[DD-PBE0] lanthanum yttriate (space group R3̄), +0.75% biaxial strain in the (11-20) plane: theoretical bandgap = 6.23 eV
[HSE06] Al₂GaIn₅N₂P₆ (space group Cm), +2% uniaxial strain along [001]: theoretical bandgap = 0.00 eV
[HSE06] CrRaS₂ (space group P4/nmm), +3% biaxial strain in the (001) plane (remark: doubtful): theoretical bandgap = 0.81 eV
[DD-PBE0] MgCaPH (space group R3̄m), +2% biaxial strain in the (0001) plane: theoretical bandgap = 2.09 eV
[HISS] FeN₃O₃Br (space group P6₃mc): theoretical bandgap = 2.90 eV
[HSE06] Ag₂SrGeS₂Se₂ (space group P1), P1 order with 56% unlike pairs: theoretical bandgap = 1.16 eV
[r2SCAN] TiGe2 (space group I4/mmm), on the lattice of MoGe2: theoretical bandgap = 0.00 eV [expt.: unstrained TiGe2 (Fddd): band gap 0 eV (metallic, no gap)]
[PBEsol+DMFT] Zr4TiN5 (space group R-3m): theoretical bandgap = 0.00 eV
[HSE06] UNaK₂I₆ (space group Fm3̄m): theoretical bandgap = 2.54 eV
[PBEsol] W5Te8 (space group C2/m), -0.75% uniaxial strain along [001]: theoretical bandgap = 0.00 eV
[LDA] Mn₃Ge (space group Pm3̄m): theoretical bandgap = 0.00 eV [expt.: Mn3Ge (phase not stated): band gap 0 eV (a metal, no gap)]
[r2SCAN] Np₂Te₅ (space group P4₂/nmc), +1% uniaxial strain along [110]: theoretical bandgap = 0.00 eV